Simulation summary

## molybdenum monoarsenide (MoAs) [P6_3/mmc, no. 194]
PBEsol results
elastic-constant Debye temperature T_D: 478.8 K

## CdCs4MgSn2 [C2/m, no. 12]
r2SCAN results
elastic-constant Debye temperature T_D: 103.2 K

## strontium calcium orthosilicate (SrCaSiO4) [Cmcm, no. 63]
r2SCAN results
elastic-constant Debye temperature T_D: 668.8 K

## In3Rh [Pnma, no. 62]
MACE-MPA-0 (machine-learned potential) results
elastic-constant Debye temperature T_D: 224.0 K

## RhSr2Zn [P2_1/m, no. 11]
SevenNet-l3i5 (machine-learned potential) results
elastic-constant Debye temperature T_D: 175.4 K

## Ag3La4Ru [Pmm2, no. 25]
r2SCAN results
elastic-constant Debye temperature T_D: 151.0 K

## CrFeIr2 [Pmmm, no. 47]
LDA results
elastic-constant Debye temperature T_D: 492.0 K

## BeCdSe2 [I-42d, no. 122]
PBEsol results
elastic-constant Debye temperature T_D: 278.9 K

## HfN3W2 [P2_1/m, no. 11]
PBEsol results
elastic-constant Debye temperature T_D: 480.6 K

## S2Sc [C2/m, no. 12]
HSE06 results
elastic-constant Debye temperature T_D: 450.7 K

## ordered Mg0.5Cd0.5Se [Amm2, no. 38]
HSE06 results
elastic-constant Debye temperature T_D: 176.5 K

## NiTiY [Pnma, no. 62]
PBEsol results
elastic-constant Debye temperature T_D: 261.6 K

## AuCuPd4Sn2 [Pmmm, no. 47]
PBEsol results
elastic-constant Debye temperature T_D: 232.2 K

## lithium aluminum diselenide (LiAlSe2) [I-42d, no. 122]
PBEsol results
elastic-constant Debye temperature T_D: 258.8 K

## Au7Cu [Fmmm, no. 69]
PBEsol results
elastic-constant Debye temperature T_D: 152.2 K

## Sr2Te3 [P-1]
PBEsol results
elastic-constant Debye temperature T_D: 153.0 K